compound; space group; method; remark; calculated band gap [eV]
NaSiO(OH)3; P-31c; DFT-HSE06; -; 7.14
BiSnNb2S4; P21/c, #14; r2SCAN+rVV10; -; 0.00
Na5ErMo4O16; I41/a; GW (G0W0 from r2SCAN); 4f levels left out; 6.45
NaSi3BO8; P-1, #2; DFT-HSE06; -; 7.27
Cs3Cu2Br5; Pnma, #62; DFT-HSE06; -; 3.90
TaWMo; I4mm, #107; DFT-r2SCAN; -; 0.00
Sr3PtHfSnO9; P21/c, #14; DFT-HSE06; -; 3.01
NiIr2Ge6; P-3m1, #164; DFT-r2SCAN; -; 0.00